Simulation summary

Ag2 Cd1 Ge1 Te4 (space group No. 82) by the study of doping limits (r²SCAN, against HSE06's band edges) -> p-type doping limit relative to the valence band maximum 0.03 eV, n-type Fermi-level limit below E<sub>C</sub> 0.21 eV
TlYTe2 (space group R-3m) by the study of doping limits (r²SCAN+rVV10, against HSE06's band edges) -> p-type doping limit relative to the valence band maximum -1.04 eV, n-type Fermi-level limit below E<sub>C</sub> 0.36 eV